Q: What does r²SCAN+rVV10 give for a free-standing (011) slab of polar orthorhombic (Pca21) HfO2 with 8 cation layers (polar axis along c, 1 HCl adsorbed on each surface per 37 Å² cell) (remark: not checked against measurements; it may have no barrier to the lower form; only metastable)?
A: The mean cation Bader charge in cation layer 1 (counted from the polarization's positive face) is 2.59 e, the mean cation Bader charge in cation layer 2 (counted from the polarization's positive face) is 2.66 e, the mean cation Bader charge in cation layer 3 (counted from the polarization's positive face) is 2.65 e, the mean cation Bader charge in cation layer 4 (counted from the polarization's positive face) is 2.66 e, the mean cation Bader charge in cation layer 5 (counted from the polarization's positive face) is 2.66 e and the mean cation Bader charge in cation layer 6 (counted from the polarization's positive face) is 2.66 e.

Task: estimate the r²SCAN+rVV10 result for a free-standing (100) slab of polar orthorhombic (Pca21) Hf0.5Zr0.5O2 with 6 cation layers (c-axis polarization, alternating hafnium and zirconium planes, uncovered surfaces) (remark: not checked against measurements).
Answer: mean cation Bader charge in cation layer 1 (counted from the polarization's positive face) 2.59 e, mean cation Bader charge in cation layer 2 (counted from the polarization's positive face) 2.66 e, mean cation Bader charge in cation layer 3 (counted from the polarization's positive face) 2.67 e, mean cation Bader charge in cation layer 4 (counted from the polarization's positive face) 2.67 e, mean cation Bader charge in cation layer 5 (counted from the polarization's positive face) 2.66 e and mean cation Bader charge in cation layer 6 (counted from the polarization's positive face) 2.59 e

Q: What does r²SCAN+rVV10 give for a free-standing (100) slab of polar orthorhombic (Pca21) ZrO2 with 6 cation layers (polar axis along c, 1 HCl adsorbed on each surface per 26 Å² cell) (remark: not checked against measurements)?
A: The mean cation Bader charge in cation layer 1 (counted from the surface, mean of both faces) is 2.62 e, the mean cation Bader charge in cation layer 2 (counted from the surface, mean of both faces) is 2.67 e and the mean cation Bader charge in cation layer 3 (counted from the surface, mean of both faces) is 2.68 e.